Simulation summary

## rhombohedral Pd2Ba2CsSi15 (R3), gap: HSE06
Meep, on r2SCAN results
two-pitch best-focus delta of the mask: 13.6 nm
contrast for dense lines and spaces on the mask: 92.2 %

## A15 SnTa3, gap: HSE06
Meep, on PBEsol results
two-pitch best-focus delta of the mask: 7.1 nm
contrast for dense lines and spaces on the mask: 94.2 %

## triclinic AlGa3Cd4Ag4Te6Se6 (P1), gap: HSE06
Meep, on r2SCAN with the gap of HSE06 results
two-pitch best-focus delta of the mask: 5.7 nm
contrast for dense lines and spaces on the mask: 96.7 %

## chalcopyrite LiGaTe2 (I-42d), gap: HSE06
Meep, on r2SCAN+rVV10 with the gap of HSE06 results
two-pitch best-focus delta of the mask: 6.1 nm
contrast for dense lines and spaces on the mask: 95.3 %

## cubic Rh3Bi3O11 (Pn-3), gap: HSE06
Meep, on r2SCAN results
two-pitch best-focus delta of the mask: 5.5 nm
contrast for dense lines and spaces on the mask: 97.3 %

## WFeB (Pnma), gap: HSE06
an index that was given by hand results
remark: with an index that was given by hand
two-pitch best-focus delta of the mask: 12.0 nm
thickness for OD 3 at 193 nm: 47 nm
contrast for dense lines and spaces on the mask: 91.7 %
193 nm refractive index (RI) of the film: 1.16
k (film, λ = 193 nm): 2.37

## rhombohedral Al3YGe3 (R-3), gap: HSE06
an index that was given by hand results
remark: with an index that was given by hand
two-pitch best-focus delta of the mask: 7.1 nm
thickness for OD 3 at 193 nm: 44 nm
contrast for dense lines and spaces on the mask: 93.5 %
193 nm refractive index (RI) of the film: 1.80
k (film, λ = 193 nm): 2.40

## monoclinic CuAg2O4 (P21/c), gap: HSE06
Meep, on r2SCAN+U with the gap of HSE06 results
two-pitch best-focus delta of the mask: 8.8 nm
contrast for dense lines and spaces on the mask: 98.0 %

## cubic SiB4As3 (P-43m), gap: HSE06
an index that was given by hand results
remark: with an index that was given by hand
two-pitch best-focus delta of the mask: 13.5 nm
thickness for OD 3 at 193 nm: 30 nm
contrast for dense lines and spaces on the mask: 90.1 %
193 nm refractive index (RI) of the film: 1.02
k (film, λ = 193 nm): 3.61

## trigonal Ta3Hg2Se6 (P3m1), gap: HSE06
Meep, on PBEsol results
two-pitch best-focus delta of the mask: 6.5 nm
contrast for dense lines and spaces on the mask: 94.3 %

## Nb8W6O7 (P4/mmm), gap: HSE06
an index that was given by hand results
remark: with an index that was given by hand
two-pitch best-focus delta of the mask: 5.1 nm
thickness for OD 3 at 193 nm: 42 nm
contrast for dense lines and spaces on the mask: 95.8 %
193 nm refractive index (RI) of the film: 2.44
k (film, λ = 193 nm): 2.44

## α-ThSi2-type LaSi2, gap: HSE06
an index that was given by hand results
remark: with an index that was given by hand
two-pitch best-focus delta of the mask: 6.1 nm
thickness for OD 3 at 193 nm: 58 nm
contrast for dense lines and spaces on the mask: 96.5 %
193 nm refractive index (RI) of the film: 1.84
k (film, λ = 193 nm): 1.84

## monoclinic Zn5Hg2Se5 (Pm), gap: HSE06
Meep, on r2SCAN+rVV10 results
two-pitch best-focus delta of the mask: 6.4 nm
contrast for dense lines and spaces on the mask: 94.9 %

## Ir5Se8 (C2/m), gap: HSE06
Meep, on r2SCAN+rVV10 results
two-pitch best-focus delta of the mask: 5.7 nm
contrast for dense lines and spaces on the mask: 97.3 %

## B19 IrW, gap: HSE06
an index that was given by hand results
remark: with an index that was given by hand
two-pitch best-focus delta of the mask: 5.6 nm
thickness for OD 3 at 193 nm: 47 nm
contrast for dense lines and spaces on the mask: 96.2 %
193 nm refractive index (RI) of the film: 2.20
k (film, λ = 193 nm): 2.20

## hexagonal Zn3Pt3TiHf2 (P63/mmc), gap: HSE06
Meep, on r2SCAN results
two-pitch best-focus delta of the mask: 6.1 nm
contrast for dense lines and spaces on the mask: 95.6 %